Simulation summary

ordered Ga0.75Al0.25Sb0.25As0.75 (Pmm2, #25) was studied in vdW-DF3-opt1 (remark: doubtful: the gap is so narrow that the bands may be inverted), where its hole effective mass (harmonic mean over directions) equals 0.055 m₀.
the silver gold gallium fluoride Ag2AuGaF6 (C2/m, #12) was studied in HSE06 (remark: doubtful), where its hole effective mass (harmonic mean over directions) equals 2.623 m₀.
Within rMS-RPBEl, AgYSeTe (R-3m, #166) is found to have a hole effective mass (harmonic mean over directions) of 0.740 m₀.
Na3KSiCN4 (Cm, #8) was studied in HSE06 (remark: doubtful), where its hole effective mass (harmonic mean over directions) equals 3.097 m₀.